{"compound": "intermetallic RuAl₂", "space_group": "I4/mmm, no. 139", "system": "ε_biax = +1% in the (001) plane", "method": "GGA-PBEsol", "lowest optical phonon at the zone centre (negative if imaginary) [cm⁻¹]": 249.2}
{"compound": "bismuth lead niobium oxide BiPb₂NbO₆", "space_group": "P4/mmm, no. 123", "method": "MACE-MPA-0 (machine-learned potential)", "remark": "without LO-TO splitting", "highest zone-center phonon [cm-1]": 690}
{"compound": "Ti₃SiO₈", "space_group": "C2/m, no. 12", "system": "ε_biax = +2% in the (001) plane", "method": "GGA-PBEsol", "lattice constant a [Å]": 9.115, "lattice constant b [Å]": 5.898, "lattice constant c [Å]": 4.404, "density [g/cm³]": 4.204, "mean distance to the nearest neighbour [Å]": 1.864, "shortest distance from O to its first shell of neighbours [Å]": 1.806}
{"compound": "huntite-type LaFe₃B₄O₁₂", "method": "revTPSS", "remark": "not the ground state; doubtful", "electron effective mass [m_e]": 7.21}